First-principles data

triclinic CsSeS in P-1 by r2SCAN+rVV10 -> net moment 0.0 μB/atom
rhombohedral Tl2Ca2Te3 in R-3m by r2SCAN -> net moment 0.0 μB/atom